Computed values

Compound, Space group, Functional, Result
Pb₄Mg₄S₇Se, "Cm, No. 8", PBEsol, electron band mass 0.61 m0
SrTi₂SnO₆, "Fm3̄m, No. 225", MACE-MPA-0 (machine-learned potential), E_form -2.8 eV per atom